tetragonal Ba3FeSbO7 (I4mm, No. 107) by r2SCAN+U -> formation energy of a surface O vacancy 1.42 eV
MnVO3-I, element: O, face: (1 0 -1) by r2SCAN+U -> formation energy of a surface O vacancy 3.85 eV
Lu2ZrO5 (C2/c), element: O by r2SCAN -> formation energy of a surface O vacancy 6.29 eV
inverse spinel NiFe2O4 (Imma, No. 74) by r2SCAN+U -> formation energy of a surface O vacancy 2.02 eV
CdUO4 (R-3m) by r2SCAN -> formation energy of a surface O vacancy 1.53 eV
scheelite-type YVO4 by r2SCAN -> formation energy of a surface O vacancy 4.30 eV